First-principles data

Calculations on the (Va_Zr + Cl_O) complex in monoclinic ZrO₂ (charge -3, on the O site with 3 Zr at 2.05 to 2.16 Å) with r2SCAN yield an average partial charge from Bader analysis of 2 zirconium atoms 3.2 Å away from the defect center of 2.65 e, a Bader charge on a single O atom at 3.2 Å from the defect centre of -1.27 e, a Bader charge on a single Zr atom at 3.3 Å from the defect centre of 2.59 e, an average partial charge from Bader analysis of 2 oxygen atoms 3.4 Å away from the defect center of -1.33 e, a Bader charge on a single O atom at 3.5 Å from the defect centre of -1.36 e and a Bader charge on a single O atom at 3.7 Å from the defect centre of -1.32 e.
Calculations on a vacancy of Zr next to interstitial H in HfZrO4 (Pc) (polar orthorhombic phase, Hf and Zr in alternate (001) planes, charge -1, atom: Zr with 6 O at 2.00 to 2.27 Å, 3.7 Å from the defect) with r2SCAN yield a ground-state partial charge on zirconium from Bader analysis of 2.63 e and a change in Zr Bader charge relative to the perfect crystal of -0.04 e.